r2SCAN+D3(BJ) gives a two-dimensional structure of monoclinic ordered Ga₂S₁.₅Te₁.₅ (space group Cm) (1 layer) an avg. NN distance rNN of 2.434 Å, a geometric thickness (center to center of the outermost atoms) of 6.847 Å, an a of 3.615 Å and a cell length b of 7.283 Å.
PBEsol gives the (110) surface of tetragonal Fe₃CoNi (space group P4mm) (3.5 Å film) an avg. NN distance rNN of 2.369 Å, a slab thickness between the outermost nuclei of 1.969 Å and a minimum distance between any two atoms of 2.304 Å.